1. Ga2Al2Te5Se [No. 1]: PET-OMat-S (machine-learned potential) bulk modulus K 20 GPa
2. Zr3Fe [P4/mmm]: EAM (force field) bulk modulus K 114 GPa